First-principles data

Compound, Space group, System, Functional, Remark, Result
orthorhombic AlBN2, #31, under an applied pressure of 8 GPa, PBEsol, -, calculated smallest direct gap 4.492 eV
hexagonal GeNbPd, #186, -, LDA, -, electronic density of states near the Fermi level (within about 0.2 eV) 0.716 states/eV per atom
rhombohedral NiPt, #166, under biaxial strain of -1% in the (11-20) plane, r2SCAN+rVV10, -, cell volume per atom 13.1 Å³ per atom
orthorhombic Al2Mo3V6Zn, #71, -, r²SCAN, without LO-TO splitting, top zone-centre optical mode 373 cm⁻¹
orthorhombic O4SnSr3, #38, -, LDA, without LO-TO splitting, top zone-centre optical mode 403 cm⁻¹
rhombohedral Pb2S2Te3Zn3, #160, -, PBE0+SOC, -, calculated smallest direct gap 1.372 eV
AlB2-type B2Sc, -, "+1.6% biaxial strain in (0001), no Poisson relaxation", PBEsol, -, lowest ω_opt(Γ) (< 0 if imaginary) 411.2 cm⁻¹
CaIn2Te4, I4/m, -, PET-OMAD-S (machine-learned potential), -, lowest ω_opt(Γ) (< 0 if imaginary) -31.19 cm⁻¹
rhombohedral Cd4SSe2Te, #160, -, PET-MAD-S 1.6 (machine-learned potential), -, G_H 28.35 GPa; Young's modulus (Voigt–Reuss–Hill average) 73.98 GPa; elastic tensor component C11 97.32 GPa; elastic tensor component C12 44.10 GPa; elastic tensor component C13 45.92 GPa; elastic tensor component C33 101.6 GPa
BaPdO3, P63mc, -, r²SCAN, -, G_H 26.64 GPa; Young's modulus (Voigt–Reuss–Hill average) 70.90 GPa; elastic tensor component C11 124.7 GPa; elastic tensor component C12 43.97 GPa; elastic tensor component C13 25.42 GPa; elastic tensor component C33 196.1 GPa
monoclinic CdCu2GeSe3Te, #8, -, PBEsol0, -, calculated smallest direct gap 1.296 eV
hexagonal close-packed Ru, -, -2% strain applied along the [1-100] axis, HSE06, -, lowest ω_opt(Γ) (< 0 if imaginary) 207.9 cm⁻¹
monoclinic AgCu4In, #12, fixed Au4AgIn cell, PBEsol, -, average distance from each atom to its closest neighbor 2.711 Å; average of the 12 shortest interatomic distances from the Cu site 2.909 Å
CaTiNi2, P4/mmm, -, LDA, -, formation enthalpy -0.27 eV atom⁻¹
monoclinic La3S2SeTe3Tl3, #8, -, PBEsol, -, cell volume per atom 32.4 Å³ per atom
Ra2HgSeO6, Fm-3m, -, PET-MAD-S 1.6 (machine-learned potential), -, cell volume per atom 15.0 Å³ per atom
In4Co4BiSb3, P-43m, +1% uniaxial strain along [110], PBEsol+DMFT, -, maximum dynamically screened moment of a d shell in the paramagnetic state 0.163 Bohr magnetons; largest equal-time local magnetic moment of any d shell 1.353 Bohr magnetons; quasiparticle mass enhancement 1.299
BeHg3S4, P-43m, -, GLLB-SC, -, hole effective mass m_h* harmonically averaged over directions 0.940 m₀
tetragonal CGe2Si3, #119, -, r2SCAN+rVV10, -, cell volume per atom 17.0 Å³ per atom
tetragonal Mg3RuSc2, #123, -, optB88-vdW, -, calculated band gap E_g 0.00 eV
InSnAs, F-43m, -, PBEsol+D3(BJ), -, formation enthalpy 0.22 eV atom⁻¹
monoclinic AlAs2Ga2Sb, #8, -, PET-OMat-S (machine-learned potential), -, lowest ω_opt(Γ) (< 0 if imaginary) 64.23 cm⁻¹; mean κ_lat (T = 300 K) 18.64 W/m·K; average κ_L at 300 K (isotopically pure) 18.93 W/m·K
tetragonal LaOY2Zr, #123, -, r²SCAN, -, ρ(300 K) 61.7 uOhm cm
rhombohedral ordered Mg0.4Cd0.6S, #166, under biaxial strain of +1% in the (10-10) plane, PBEsol, -, E_strained − E_unstrained 1.730 meV atom⁻¹; average in-plane stress (tensile positive) 1.454 GPa